{"compound": "pristine (010) facet of Pnma NiSi (smallest lattice constant b)", "system": "Mo atom (in Cl4Mo; bonded to 4 Cl, and to Si of the surface) of reacted MoCl5 (split into Cl4Mo (on Ni and Si) and Cl (on Si)), 0.89 nm⁻² coverage", "method": "r2SCAN+rVV10", "remark": "the thin slab distorts; the surface is metastable, as it has a lower form; other products may be lower", "min. Mo-Cl bond distance [Å]": 2.40, "maximum Mo–Cl bond length [Å]": 2.54, "Mo–Si bond length to the surface [Å]": 2.38, "height relative to the topmost heavy atom of the surface before adsorption [Å]": 2.2}